Q: What does transition-state theory on optB88-vdW//r2SCAN+rVV10 give for bis(tert-butylimido)bis(dimethylamido)molybdenum adsorbed on OH-terminated amorphous SiO2 (4.1 OH nm⁻²) (surface cell area 1.45 nm²) (remark: not checked against measurements; one patch of a glass that a learned potential made; the slab has a lower form)?
A: The activation energy for molecular desorption from the Arrhenius equation at 250 °C is 1.51 eV, the log10 of the first-order rate constant for molecular desorption in s⁻¹ at 150 °C is 3.1, the log10 of the first-order rate constant for molecular desorption in s⁻¹ at 250 °C is 6.6, the log10 of the first-order rate constant for molecular desorption in s⁻¹ at 350 °C is 8.9 and the log10 of the first-order rate constant for molecular desorption in s⁻¹ at 450 °C is 10.6.

Q: What does transition-state theory on r2SCAN+rVV10 give for butylsilane adsorbed on amorphous Si3N4, surface groups: 4.3 NH2/nm² + 4.3 NH/nm² (surface cell area 1.16 nm²) (remark: not checked against measurements; one patch of a glass that a learned potential made; the slab has a lower form)?
A: The activation energy for molecular desorption from the Arrhenius equation at 250 °C is 0.55 eV, the log10 A (s⁻¹), molecular desorption, 250 °C is 17.4, the log10 of the first-order rate constant for molecular desorption in s⁻¹ at 150 °C is 10.8, the log10 of the first-order rate constant for molecular desorption in s⁻¹ at 250 °C is 12.1 and the log10 of the first-order rate constant for molecular desorption in s⁻¹ at 350 °C is 12.9.

Task: estimate the transition-state theory on r2SCAN+rVV10 result for H2O adsorbed on a full inhibitor layer of aniline (bound by aniline → C6H6N* + ½ H2; 2.0 per nm²) on bare W(110) (1.48 nm² cell) (remark: this method missed its lab check on layers' densities and losses; includes a rearrangement of the surface).
Answer: activation energy for molecular desorption from the Arrhenius equation at 250 °C 0.70 eV, log10 A (s⁻¹), molecular desorption, 250 °C 15.9, log10 of the first-order rate constant for molecular desorption in s⁻¹ at 150 °C 7.6, log10 of the first-order rate constant for molecular desorption in s⁻¹ at 250 °C 9.2, log10 of the first-order rate constant for molecular desorption in s⁻¹ at 350 °C 10.2 and log10 of the first-order rate constant for molecular desorption in s⁻¹ at 450 °C 11.0